Computed values

When a surface Ru atom (bonded to 6 Al and 4 Ru, and to N of the adsorbate; 0.2 Å above the adsorbate-free surface's top heavy atom) beside intact adsorbed SiH3(NMe2) on clean RuAl(110) surface (θ = 1.00 nm⁻²) is calculated with PBEsol ΔSCF on r2SCAN+rVV10 geometries (remark: its lab check passed, but had no case like this; at best metastable, as a reacted form is lower), the Ru 3d5/2 binding energy shift relative to the substrate peak is 0.22 eV.